- PrCo(CN)6 [P63/mmc]: r²SCAN n-type DOS effective mass 1.6 m_0, conduction band effective density of states Nc at 300 K 4.9e+19 cm⁻³, ΔE to next CB 0.07 eV, hole effective mass mh* 5.5 m_0, mdh* 10 m_0, effective valence band density of states (300 K) 8.4e+20 cm⁻³
- orthorhombic In2Sc5Te2 [#64]: r²SCAN magnetization M 0.33 μB/atom
- CaYAgSe2S [Cmcm]: r2SCAN shifted to the HSE06 gap refractive index na at 589 nm 2.82, nb(589 nm) 2.82, refractive index along the c axis at 589 nm 2.74
- rhombohedral Mo2Nb3Ta2 [#166]: r²SCAN Ta 5d partial density of states at the Fermi level per eV per Ta atom 0.75, Nb 4d partial density of states at the Fermi level per eV per Nb atom 0.91, Mo 4d partial density of states at the Fermi level per eV per Mo atom 0.71
- orthorhombic Ga2CuZr [#63]: r²SCAN ΔEf -0.45 eV/atom
- Ho4NiB14 [P4/mnc]: r²SCAN elastic tensor component C11 467 GPa, elastic tensor component C12 87.5 GPa, elastic tensor component C13 59.2 GPa, elastic tensor component C33 402 GPa, elastic tensor component C44 146 GPa, elastic tensor component C66 163 GPa
- Li4ZnMnO6 [C2]: r2SCAN+U shifted to the HSE06 gap theoretical absorption edge offset above Eg 0.24 eV, threshold energy for direct absorption of 10 per micrometer 1.39 eV, direct absorption coefficient at 589 nm 65 per μm, ideal solar conversion efficiency of a 0.5 micron thick PV cell without phonon-assisted absorption 25.8 %
- tetragonal C16H16BLiO20 [#82]: HSE theoretical smallest direct gap 5.46 eV, theoretical band gap with SOC 5.46 eV
- CmAtO5 [C2/c]: r²SCAN net magnetisation 0.00 μB per formula unit
- tetragonal Ru2LaP2 [#139]: r²SCAN ε2^inter(3 eV) 12, ε2^inter(5 eV) 9.7
- orthorhombic Th2CuAcN4 [#63]: r²SCAN effective mass of electrons 1.30 m_0
- orthorhombic AgTiSc [#63]: r²SCAN real part of the relative permittivity at 633 nm -2.8, imaginary part of the dielectric constant at a wavelength of 633 nm 18